Computed values

SiO2(101) (α-cristobalite, 4.9 single silanols/nm²), band of the symmetric Mo-Cl stretch of Cl bonded to Mo (one mode per cell) at the reacting site before the step O-MoCl4* + BEt3 → O-MoEtCl3* + BEt2Cl (earlier: MoCl5 binds at O-H and loses Cl as HCl), in-plane cell area of 1.6 nm² / r²SCAN+rVV10 (remark: such values missed their lab check in r2SCAN+rVV10; less sure, as it couples to atoms that were held) / ν̃_harm: 401 1/cm / harmonic frequency of the deuterated isotopologue (D replacing H): 402 1/cm
hexagonal lanthanum oxide (P-3m1), Ge–H defect pair (Ge_La–H_i), charge +2, C1 symmetry, local vibrational mode: the 3rd highest of 3 found about its light atoms, a bend or wag of H across its bond to O / HSE06 at r²SCAN's lattice / ν_harm: 782 1/cm
Mo(110) with no preadsorbed species, band of the skeletal bend at N bonded to two C and two Mo (mixed with the rock of CH3 bonded to N; symmetric Mo-N stretch of N bonded to two C and two Mo; one mode per cell) at the reacting site before the step NMe2* → NMe* + CH3* (earlier: NMe2 is adsorbed alone), in-plane cell area of 1.1 nm² / rev-vdW-DF2 (remark: such values missed their lab check in r2SCAN+rVV10) / ν̃_harm: 501 1/cm
Si(110) with adsorbed H covering the rest of the surface, band of the Si-H stretch of SiH bonded to three Si (2 modes per cell) at the reacting site after the step SiHCl3(g) → SiHCl2* + Cl* (at two bonded surface atoms (bare Ge and bare Ge)), in-plane cell area of 1.3 nm² / rev-vdW-DF2 (remark: the product may have lower forms) / intensity-weighted average harmonic wavenumber: 2111 1/cm